an unsupported 6-cation-layer ZrO2 (101) slab cleaved from the tetragonal P42/nmc phase (indexing cell: 3.6 × 3.6 × 5.2 Å, surfaces: bare, defects per 45 Å² cell: 1 Zn_Zr and 1 V_O, dopant position: outermost cation layer) was studied in LDA on r2SCAN+rVV10 geometries (remark: not checked against measurements; the doped film is only metastable), where its E_sol relative to wurtzite ZnO (taken up) and monoclinic ZrO2 (given off) equals 0.529 eV per Zn and its Δ(E_vac,near − E_vac,far) on doping (faces near to and far from the dopants) equals 0.00 eV.